Sc2NiPdSb2 (P-4m2) was studied in vdW-DF2 (remark: doubtful: it includes the strain energy of another functional's geometry), where its energy of mixing from ScNiSb and ScPdSb in the F-43m structure equals 7.537 meV/atom.